First-principles data

Σ19 (532)[-111] symmetric tilt grain boundary in bcc Ta by r2SCAN (remark: may depend on the cell's size) -> minimum Ta-Ta distance 2.63 angstrom